According to PBE0-D3(BJ)/SMD//B3LYP-D4, hydrolytic cleavage of the gallium–arsenic bond of the GaAs model compound Ga(OH)2(H2O)-AsH2 facilitated by aqueous NH3 (3 further explicit waters, etchant at 1 mol/L, hydrolysis) (remark: this method missed its lab check; in ωB97M-V/SMD it lies below a neighboring minimum, so is no barrier from that side; includes the metal's uptake of water; the metal may hold too few waters) has a Gibbs energy of the second transition state relative to the separated reactants (Ga-As breaks, 25 °C) of 37.1 kJ/mol.